Compound; Symmetry; Theory; Formation enthalpy [eV/atom]
In₂AlAsP₂; Cc, monoclinic; r2SCAN+rVV10; -0.46